crystal	case	method	remark	result
wurtzite AlN alloyed with Ca and Ti at 4.17% and 4.17% of the cation sites, respectively	stress-free, one quasi-random Al44Ca2Ti2N48 cell	HSE	-	static dielectric constant perpendicular to c at fixed strain 8.24; static relative permittivity εr along c at constant strain 10.02
the reaction SiF2CH3* → CH3* + SiF2* on Si-terminated C49-TiSi2(021) (axes a < c < b)	-	harmonic transition-state theory on r2SCAN+rVV10//rev-vdW-DF2	the same calculation in rev-vdW-DF2 missed its lab check on barriers	log10 of the forward rate coefficient in s⁻¹ at 200 °C -1.2; log10 of the forward rate coefficient in s⁻¹ at 300 °C 1.1; log10 of the forward rate coefficient in s⁻¹ at 400 °C 2.8; common logarithm of the rate constant of the back reaction in s⁻¹ per site, at 300 °C and unit coverages -0.7
the gas-phase dissociation SnOBr2 → SnBr2 + O	-	CCSD(T)//ωB97X-D3(BJ)	not checked against measurements	dissociation energy at 0 K 2.50 eV
bare Mo(110)	C atom (in CH3Al; bonded to 3 H and Al) of the adsorbed product of the step AlMe2* → AlMe* + Me* (earlier: AlMe3 monomer dissociates at its bond to Me), coverage 0.89 per nm²	PBEsol ΔSCF on r2SCAN+rVV10 geometries	its lab check passed, but had no case like this; the product may have lower forms; a charge-transfer final state, so the main line may lie higher	C 1s binding energy (referenced to the Fermi level, calibrated to one measured line) 283.65 eV
adsorbed Rh(CH2CCH2) on the Si-terminated (011) surface of MnP-type RhSi (axis convention b < a < c)	-	rev-vdW-DF2	-	sum of net atomic Bader charges over the adsorbate -1.79 e; ΔWF on adsorption, 1.58 nm² per adsorbate -0.20 eV; top harmonic vibrational frequency of the adsorbed species 3013 cm^-1
heavily doped Si (Fd-3m) with Tl substituting for 1.56% of the host atoms (7.7×10²⁰ cm⁻³)	periodic array of neutral dopants, at the undoped r2SCAN lattice, no spin-orbit coupling	LAK on r2SCAN geometries	not checked against measurements	depth of the Fermi level below the VBM 0.215 eV; E_CBM − EF 1.126 eV
a-InGaZnO4 (cooling rate 3 K/ps)	Zn atom (bonded to 4 O; 3.51 Å from the defect) at interstitial H (charge -1; as H on metal; nearest metals Zn at 1.8 Å, In at 1.9 Å, Zn at 2.5 Å, In at 3.4 Å and Zn at 3.5 Å)	HSE06 on r2SCAN geometries	such values missed their lab check; a learned potential made the glass; usually not the lowest form at this charge; includes a lasting rearrangement of the glass	⁶⁷Zn C_Q -12.6 MHz
near-interfacial H_i defect in an a-SiO2/a-InGaZnO4 stack	6.0 Å into the amorphous SiO2 from interface 2, bonded to 1 O at charge +1, bonded to 1 Si at charge -1	HSE	one site in one model; one charge is only metastable; its depth differs with its charge; this method missed its lab check	defect level (+1/0) above EV of a-InGaZnO4 6.20 eV; EC − Et (+1/0, a-InGaZnO4) -3.58 eV; defect level (+1/0) above EV of a-SiO2 6.96 eV; EC − Et (+1/0, a-SiO2) 0.51 eV; defect level (+1/-1) above EV of a-InGaZnO4 4.65 eV; EC − Et (+1/-1, a-InGaZnO4) -2.03 eV